Calculated properties

gaseous IrF3, name: iridium trifluoride
functional: binary-encounter-Bethe (BEB) theory on Hartree-Fock orbitals with an ωB97M-V threshold
remark: not checked against measurements; Hartree-Fock's electronic state may differ from DFT's
electron-impact ionisation rate coefficient for Maxwellian electrons at kT = 2 eV: 3.6e-17 m³/s
electron-impact ionisation rate coefficient for Maxwellian electrons at kT = 3 eV: 4.4e-16 m³/s
electron-impact ionisation rate coefficient for Maxwellian electrons at kT = 5 eV: 4.2e-15 m³/s
electron-impact ionisation rate coefficient for Maxwellian electrons at kT = 10 eV: 3.1e-14 m³/s

organosilicate glass (SiCOH) with one methyl group to each Si (modelled as Si22C22O33H66), reaction Si-O + NH3 → Si-NH2 + H-O of one molecule with one Si-O bond, at one 1.65 Å bond picked for a low transition state and for a low product, with the attacked Si bonded to 3 O and 1 C, and the leaving O to 2 Si at an angle of 128° to the bond
functional: r²SCAN on r²SCAN+rVV10 geometries
remark: barely checked against measurements; the glass is a bond-switching model; probably about 0.2 eV too low, to judge by coupled cluster on molecules
transition-state energy relative to the gas-phase molecule and pristine glass: 1.12 eV
transition-state energy above the molecule's lowest state beside the bond: 1.17 eV

surface reaction SiH2Cl2* → SiHCl2* + H* on the Si-terminated IrSi(011) surface (axes b < a < c)
functional: harmonic transition-state theory on RPBE//rev-vdW-DF2
remark: the reactant is unbound in this method, so this means little
log10 of the forward rate coefficient in s⁻¹ at 200 °C: 10.9
log10 of the forward rate coefficient in s⁻¹ at 300 °C: 11.1
log10 of the forward rate coefficient in s⁻¹ at 400 °C: 11.3

4H-silicon carbide, substitutional Mn impurity at the Si site, in its lowest form at each charge
functional: HSE
remark: not checked against measurements
ε(+1/0) − E_VBM at ΔV/V = -1.5% (hydrostatic): 1.091 eV
ε(+1/0) − E_VBM at ΔV/V = +1.5% (hydrostatic): 1.008 eV
CTL (+1/0) referenced to the valence band edge, -2% in-plane biaxial strain on (001): 0.924 eV
CTL (+1/0) referenced to the valence band edge, +2% in-plane biaxial strain on (001): 0.995 eV
ε(+1/0) − E_VBM under [100] uniaxial stress at -1% strain: 0.971 eV
ε(+1/0) − E_VBM under [100] uniaxial stress at +1% strain: 1.019 eV

wurtzite AlN (P63mc), Cl on N's site, charge -1, spin 1/2, about Cs symmetry, nucleus: Al with 4 N at 1.83 to 1.90 Å, 5.22 Å from the atom with the most spin, mean of 4 alike
functional: r²SCAN on HSE06 geometries
remark: the isotropic part lacks core polarization
²⁷Al isotropic hyperfine coupling constant: 19.7 MHz
²⁷Al anisotropic hyperfine constant b (A∥ = a + 2b): 1.00 MHz

thermal ALD of Ru on Ru(0001) from Ru(tmm)(CO)3, then O3, then H2, doses: 10 Pa for 2 s then 100 Pa for 10 s then 100 Pa for 10 s, with 5 s purges, tmm: trimethylenemethane
functional: a mean-field microkinetic model on rev-vdW-DF2 (worse than guessing on published processes)
remark: this model missed its lab check; the model has no sink for the precursor's carbon, so any that stays limits growth; self-limited growth; the precursor alone deposits more if its residues can form a compound
net Ru gain per ALD cycle at a substrate temperature of 400 °C: 4.0 atoms/nm²

one added water molecule (whole or as two hydroxyls) in amorphous InGaZnO4 of low density (4.75 g/cm³), at a site beside a void where it rests at charge 0 as two hydroxyls, with O bonded to Zn at 2.00 Å, In at 2.30 Å, In at 2.51 Å, and O bonded to Zn at 2.01 Å, In at 2.19 Å, Fermi level at the conduction band minimum, against water vapour
functional: HSE
remark: a learned potential made the glass; not checked against measurements, and a related check on crystals missed; without dispersion; one site in one model
E^f (q = 0): -0.89 eV

Nb substituting for Hf in a TiN(001)/monoclinic HfO2(010)/TiN(001) stack carrying 3.7 extra O atoms per nm², 2.9 Å from the electrode's outer plane at interface 1, at a site bonded to 6 O, 9.4×10¹³ per cm²
functional: GGA-PBEsol
remark: one site in one model
Bader electron transfer from the defect to the electrode: 0.38
Bader partial charge of Nb: 2.70 e

a-Al2O3 with an OH site density of 7.2 sites/nm², Mo(C6H6)2 adsorbed on a full inhibitor layer of bis(dimethylamino)dimethylsilane (bound by SiMe2(NMe2)2 + H* → SiC4H12N* + C2H7N; 1.8 per nm²), 1.11 nm² cell, gas at 10 Pa
functional: transition-state theory on rev-vdW-DF2//r²SCAN+rVV10
remark: not checked against measurements; a structure isn't fully relaxed; one patch of a glass that a learned potential made; the slab has a lower form; with estimated vibrations
lg θ_eq for molecular adsorption at 250 °C, with no reactions considered: -8.0

SiMe3(NMe2) adsorbed on β-Si3N4(0001) with 6.0 NH2 and 6.0 NH per nm², coverage 0.67 per nm², intact
functional: r²SCAN+rVV10
remark: not checked against measurements
electronic adsorption energy ΔE_ads, exothermic negative: -0.54 eV

SiCl3CH3* → SiCl2CH3* + Cl* step on the Ni-terminated δ-Ni2Si(100) slab (axes b < a < c)
functional: harmonic transition-state theory on optB88-vdW//rev-vdW-DF2
remark: the same calculation in rev-vdW-DF2 missed its lab check on barriers
log10 of the forward rate coefficient in s⁻¹ at 200 °C: 6.1
log10 of the forward rate coefficient in s⁻¹ at 300 °C: 7.2
log10 of the forward rate coefficient in s⁻¹ at 400 °C: 7.9
log10 k_b (s⁻¹ per site, unit coverages) at 300 °C: 0.2
log10 of the fraction of gas-phase collisions with the surface that lead to reaction at 300 °C: -0.5

reaction CH* → C* + H* on Si-terminated tetragonal MoSi2(112)
functional: harmonic transition-state theory on rev-vdW-DF2
remark: this method missed its lab check on barriers; the surface itself rearranges
log10 of the forward rate coefficient in s⁻¹ at 200 °C: -5.3
log10 of the forward rate coefficient in s⁻¹ at 300 °C: -2.1
log10 of the forward rate coefficient in s⁻¹ at 400 °C: 0.2
log10 k_b (s⁻¹ per site, unit coverages) at 300 °C: 5.4

the gas-phase ligand exchange BCl3 + SiH2I2 → BCl2I + SiH2ClI
functional: transition-state theory with Eckart tunneling on CCSD(T)//ωB97X-D3(BJ)
remark: not checked against measurements; its basis overbinds saddles with such heavy atoms, so the barrier is probably too low
log10(k_∞/cm³ molecule⁻¹ s⁻¹) at 100 °C: -32.4
log10(k_∞/cm³ molecule⁻¹ s⁻¹) at 200 °C: -28.7
log10(k_∞/cm³ molecule⁻¹ s⁻¹) at 300 °C: -26.2
log10(k_∞/cm³ molecule⁻¹ s⁻¹) at 400 °C: -24.4

dissociation of gaseous Co(CO)2(NO)(PH3) into Co(CO)2(NO) and PH3
functional: ωB97M-V//ωB97X-D3(BJ)
remark: not checked against measurements; spin-contaminated
D_0: 1.07 eV

bare Ru(0001) as against amorphous HfO2 with 6.7 × 10¹⁴ OH/cm², initial uptake of tetrakis(tert-butoxo)hafnium after the inhibitor butylphosphonic acid (100 Pa; a full layer wherever it stays), precursor at 10 Pa
functional: transition-state theory on r²SCAN+rVV10 (no better than guessing on published processes)
remark: this method missed its lab check on sticking probabilities; first steps on ideal surfaces, not a film's selectivity; one patch of a glass that a learned potential made; this approach missed its lab check on selectivity; uptake on HfO2 is rough; uptake on Ru(0001) may be too low
orders of magnitude by which uptake on Ru(0001) is faster than on HfO2 at 150 °C: -42.4
orders of magnitude by which uptake on Ru(0001) is faster than on HfO2 at 250 °C: -34.0

single Cl atom on a pristine freestanding 1H-WS2 monolayer
functional: RPBE-D3(0) on r²SCAN+rVV10 geometries
remark: r2SCAN+rVV10 missed the one such barrier measured; partly strain, at r2SCAN+rVV10's lattice constant
transition-state energy E_TS for penetration (isolated-atom reference): 7.97 eV
energy relative to ½ Cl2 (at the transition state for passing through): 9.27 eV